Calculated properties

[HSE] N_O defect near the interface between amorphous SiO₂ and the amorphous InGaZnO₄ beneath it, d = 6.5 Å from interface 1 into a-InGaZnO₄, first shell 1 Ga / 1 In / 1 Zn (remark: one site in one model; shallow levels aren't counted; includes a wider rearrangement of the stack; a lower state of another sort isn't counted; a more oxidized form may be more stable): stable charge state q at E_F = E_V (amorphous InGaZnO₄) = 5 e, charge state of lowest formation energy at the conduction band minimum of amorphous InGaZnO₄ = -1 e